Formula & Symmetry & Functional & min. optical phonon freq. at Γ (imag. as negative) [cm^-1] \\
\hline
Sr2Ag6In & P-3m1, no. 164 & PET-OMAD-S (machine-learned potential) & 62.44 \\
FrAsSe3 & P21 & PET-MAD-S 1.6 (machine-learned potential) & 31.66 \\
Cd2HgS2Te & Imm2, no. 44 & PBEsol & 29.04 \\
SrY2S3 & P-3m1, no. 164 & SevenNet-l3i5 (machine-learned potential) & 91.65 \\
Co2Ag2Cu & R3m, no. 160 & PBEsol & 56.80 \\
YZrAs & P4/nmm, no. 129 & PBEsol & 114.4 \\
TiRh2Al & I4/mmm, no. 139 & PET-MAD-S 1.6 (machine-learned potential) & 115.4 \\
Y8Zn2In & C2/m, no. 12 & PET-MAD-S 1.6 (machine-learned potential) & 55.65 \\
KLiTlSb & R3m, no. 160 & PET-OMAD-S (machine-learned potential) & 75.29 \\
MnFe2CoNi2 & P4mm, no. 99 & MEAM (force field) & 83.68 \\
Mo2RuTe4 & P-1, no. 2 & PET-OMAD-S (machine-learned potential) & 60.66 \\
Zr2MoGe6 & C222, no. 21 & PBEsol & 91.37 \\
La2Ir2Cu & Immm, no. 71 & PET-MAD-S 1.6 (machine-learned potential) & 66.30 \\
WMo3Se4Te4 & Cm & PET-OMat-S+D3(BJ) (machine-learned potential) & 64.82 \\
CsAgTeS3 & P21/c, no. 14 & MACE-MPA-0 (machine-learned potential) & 22.01 \\
Cd5SSe4 & I-4, no. 82 & Stillinger-Weber (force field) & 99.89 \\
SrAuP & Immm, no. 71 & PBEsol & 54.43 \\
CaAl2Te4 & P4/nbm & PBEsol & 51.08 \\
YClBr2 & C2/m & PET-OMat-S+D3(BJ) (machine-learned potential) & 40.62 \\
PbCdSn2Te4 & C2/m, no. 12 & PET-OMat-S (machine-learned potential) & 14.29 \\
V2CGe & R3m & SevenNet-l3i5 (machine-learned potential) & 97.51 \\
Zr4InSiC2 & P-6m2, no. 187 & PBEsol & 72.76 \\
Rh4CuAl5 & P4/mmm, no. 123 & SevenNet-0 (machine-learned potential) & 53.02 \\
FePd5 & Cmmm & MEAM (force field) & 105.7 \\
InAl4As3Sb2 & Cm, no. 8 & PET-OMat-S+D3(BJ) (machine-learned potential) & 43.96 \\
Pt5Ni4 & C2/m & MEAM (force field) & 74.73 \\
SrRhZn & P4/nmm, no. 129 & PET-OMAD-S (machine-learned potential) & 85.07 \\
MgHg2Te3 & Imm2, no. 44 & PET-MAD-S 1.6+D3(BJ) (machine-learned potential) & 19.87 \\
CsMgBi & P4/nmm & PET-MAD-S 1.6 (machine-learned potential) & 47.80 \\
La2Cu2Ga & Immm & PBEsol & 58.69 \\
Au4Ag7Sb & C2/m & PBEsol & 40.80 \\
V2AlN & P63/mmc, no. 194 & PBEsol & 105.2 \\